With PET-MAD-S 1.6 (machine-learned potential), we obtain for CuAsF4 (Cmmm, orthorhombic) a bulk modulus of 72 GPa.
In the lab, KF (Fm-3m) shows a bulk modulus of 30.5 GPa (NaCl structure, 298 K, adiabatic). Calculations on KF (Fm-3m) with PW91 yield a bulk modulus of 30 GPa.
Experimentally, Ge (diamond, Fd-3m) has a bulk modulus of 75 GPa (single crystal, adiabatic). With PET-MAD-S 1.6 (machine-learned potential), we obtain for R8 germanium (R-3, rhombohedral) a bulk modulus of 59 GPa.
Measurements on Ag (fcc, Fm-3m) find a bulk modulus of 100 GPa. Calculations on 4H-silver (P6_3/mmc, hexagonal) (initial space group P63/mmc) with DFT (PBEsol) yield a bulk modulus of 119 GPa.